Computed values

With r2SCAN, we obtain for intermetallic Ag4Zn5Ga (P4/mmm) a volume-normalized absorption cross section of a small nanosphere in water (400–700 nm) of 8.4 μm²/μm³ and a volume-normalized absorption cross section of a small nanosphere in water (700–1350 nm) of 1.5 μm²/μm³.
Calculations on CaMg15 (P-6m2) with r2SCAN yield a volume-normalized absorption cross section of a small nanosphere in water (400–700 nm) of 7.1 μm²/μm³ and a volume-normalized absorption cross section of a small nanosphere in water (700–1350 nm) of 1.1 μm²/μm³.
With r2SCAN, we obtain for HfCoAs (Pnma) a volume-normalized absorption cross section of a small nanosphere in water (400–700 nm) of 12 μm²/μm³ and a volume-normalized absorption cross section of a small nanosphere in water (700–1350 nm) of 3.6 μm²/μm³.
Calculations on Hg2NbF6 (P-31m) with r2SCAN+rVV10 yield a volume-normalized absorption cross section of a small nanosphere in water (400–700 nm) of 3.6 μm²/μm³ and a volume-normalized absorption cross section of a small nanosphere in water (700–1350 nm) of 26 μm²/μm³.
With r2SCAN, we obtain for Sc2AuAl3 (Pmm2) a volume-normalized absorption cross section of a small nanosphere in water (400–700 nm) of 17 μm²/μm³ and a volume-normalized absorption cross section of a small nanosphere in water (700–1350 nm) of 5.5 μm²/μm³.
With r2SCAN, we obtain for intermetallic BaAuZn2Al (Imm2) a volume-normalized absorption cross section of a small nanosphere in water (400–700 nm) of 20 μm²/μm³ and a volume-normalized absorption cross section of a small nanosphere in water (700–1350 nm) of 4.2 μm²/μm³.
Calculations on the scandium platinum selenide Sc6PtSe2 (P-62m) with r2SCAN yield a volume-normalized absorption cross section of a small nanosphere in water (400–700 nm) of 21 μm²/μm³ and a volume-normalized absorption cross section of a small nanosphere in water (700–1350 nm) of 4.8 μm²/μm³.
With r2SCAN, we obtain for intermetallic Mg14GaAl (P-6m2) a volume-normalized absorption cross section of a small nanosphere in water (400–700 nm) of 4.7 μm²/μm³ and a volume-normalized absorption cross section of a small nanosphere in water (700–1350 nm) of 1.3 μm²/μm³.
With r2SCAN, we obtain for Y3Mg3PdCuGa (P-6) a volume-normalized absorption cross section of a small nanosphere in water (400–700 nm) of 22 μm²/μm³ and a volume-normalized absorption cross section of a small nanosphere in water (700–1350 nm) of 5.6 μm²/μm³.
With r2SCAN, we obtain for intermetallic ZnIn2Ga2 (R-3m) a volume-normalized absorption cross section of a small nanosphere in water (400–700 nm) of 2.9 μm²/μm³ and a volume-normalized absorption cross section of a small nanosphere in water (700–1350 nm) of 0.83 μm²/μm³.
With r2SCAN, we obtain for Hf3Pt12In (P4/mmm) a volume-normalized absorption cross section of a small nanosphere in water (400–700 nm) of 8.2 μm²/μm³ and a volume-normalized absorption cross section of a small nanosphere in water (700–1350 nm) of 2.0 μm²/μm³.
With r2SCAN, we obtain for La3Pd5 (Cmcm) a volume-normalized absorption cross section of a small nanosphere in water (400–700 nm) of 14 μm²/μm³ and a volume-normalized absorption cross section of a small nanosphere in water (700–1350 nm) of 7.0 μm²/μm³.
Calculations on MnFe2AuN (P4/mmm) with r2SCAN yield a volume-normalized absorption cross section of a small nanosphere in water (400–700 nm) of 14 μm²/μm³ and a volume-normalized absorption cross section of a small nanosphere in water (700–1350 nm) of 5.8 μm²/μm³.
With r2SCAN, we obtain for intermetallic LaCo2Zn5 (Immm) a volume-normalized absorption cross section of a small nanosphere in water (400–700 nm) of 17 μm²/μm³ and a volume-normalized absorption cross section of a small nanosphere in water (700–1350 nm) of 3.7 μm²/μm³.
Calculations on Tm3Ni6Al2 (Im-3m) with r2SCAN yield a volume-normalized absorption cross section of a small nanosphere in water (400–700 nm) of 18 μm²/μm³ and a volume-normalized absorption cross section of a small nanosphere in water (700–1350 nm) of 4.9 μm²/μm³.
Calculations on the palladium selenide Pd4Se (Fdd2) with r2SCAN yield a volume-normalized absorption cross section of a small nanosphere in water (400–700 nm) of 17 μm²/μm³ and a volume-normalized absorption cross section of a small nanosphere in water (700–1350 nm) of 4.4 μm²/μm³.